When tetragonal MnNi₂Bi (space group P4/mmm) is calculated with r²SCAN+rVV10, the largest atomic moment is 3.93 μB, the magnetisation is 0.00 T, the size of the spin polarisation at Fermi level is 0.00 % and the lead of parallel spins over the best other order is -32 meV per magnetic atom.
We ran hybrid DFT (HSE06) on orthorhombic ordered Cs₀.₇₅Li₀.₂₅Ge (space group Pnma) and found that its calculated least direct gap is 1.63 eV and its calculated band gap with spin-orbit coupling is 1.63 eV.
When AsF (space group P31) is calculated with r²SCAN+rVV10, the magnetic moment is 0.00 μB per atom.
We ran DFT (r2SCAN) on hexagonal Sc₃CrC₄ (space group P6₃/mmc) and found that its largest atomic moment is 1.24 μB, its magnetisation is 0.00 T, its size of the spin polarisation at Fermi level is 0.00 % and its lead of parallel spins over the best other order is -59 meV per magnetic atom.
When cubic CaAgBi (space group F-43m) is calculated with r²SCAN+rVV10, the density is 7.26 g/cm³, the energy above competing phases is 30 meV/atom, the cohesive energy is 3.26 eV/atom and the states at Fermi level is 0.00 per eV per atom.
When monoclinic AlTiTaN₄ (space group C2/m) is calculated with DFT (r2SCAN), the volume is 10.9 Å³ per atom.
When rhombohedral YZn₂AlSe₅ (space group R3m) is calculated with optB86b-vdW, the formation energy is -1.00 eV per atom.
When tetragonal CaMn₂P₂ (space group I4/mmm) is calculated with hybrid DFT (HSE06), the calculated band gap is 0.72 eV.